Simulation summary

Compound & Case & Theory & Remark & Result \\
\hline
reaction Ru(CH2CHCH2)2(cod)* + H* → Ru(CH2CHCH2)(cod)* + CH3CHCH2* on Ru(0001) & cod: 1,5-cyclooctadiene & rev-vdW-DF2 & this method puts whole depositions too far uphill & energy of reaction with all species adsorbed separately -2.00 eV \\
clean (110) facet of Mo & reaction MoO2Cl2 → MoO2Cl* + Cl* at a full inhibitor layer of bis(dimethylamino)dimethylsilane (bound by SiMe2(NMe2)2 → SiC6H17N2* + ½ H2; 2.0 per nm²), less one molecule per cell,, 1.54 nm² cell & rev-vdW-DF2//r2SCAN+rVV10 & not checked against measurements & reaction energy from the separated reactants to the adsorbed products -4.95 eV \\